Calculated properties

Q: What does r²SCAN+rVV10 give for monoclinic (P21/c) Hf0.5Zr0.5O2 with Ba on 3.12% of the cation sites and Ta on 6.25% of the cation sites (stress-free, one quasi-random Zr15Hf14Ta2BaO64 cell)?
A: The effective coordination number (ECN) of Ta is 6.7, the average first-shell bond length of Ta is 2.047 Å, the effective coordination number (ECN) of Hf is 6.7, the average first-shell bond length of Hf is 2.128 Å, the effective coordination number (ECN) of Zr is 6.7 and the average first-shell bond length of Zr is 2.142 Å.

Q: What does r²SCAN+rVV10 give for polar orthorhombic HfO₂ (space group Pca2_1) with 6.25% of the cations replaced by Ca and 12.5% by Ta (fully relaxed Hf₂₆Ta₄Ca₂O₆₄ supercell, one special quasi-random structure) (remark: the atoms moved further after the cell was relaxed, which leaves some stress)?
A: The effective coordination number (ECN) of Ta is 6.5, the average first-shell bond length of Ta is 2.043 Å, the effective coordination number (ECN) of Hf is 6.7, the average first-shell bond length of Hf is 2.128 Å, the effective coordination number (ECN) of Ca is 6.7 and the average first-shell bond length of Ca is 2.285 Å.